Computed values

1. Ge5Sn (I-4m2): DFT-r2SCAN (remark: without LO-TO splitting) highest zone-center phonon frequency 277 cm-1
2. TiZnIn2 (P4/mmm), on the lattice of ScZnIn2: DFT-r2SCAN (remark: doubtful: differences from other cells or methods may come from unequal k-meshes, smearings or other settings; without LO-TO splitting) highest zone-center phonon frequency 195 cm-1
3. TaNbAu2 (P4/mmm): DFT-PBEsol (remark: without LO-TO splitting) highest zone-center phonon frequency 196 cm-1
4. RuTiK2O6 (Fm-3m): SevenNet-0 (machine-learned potential) (remark: without LO-TO splitting) highest zone-center phonon frequency 807 cm-1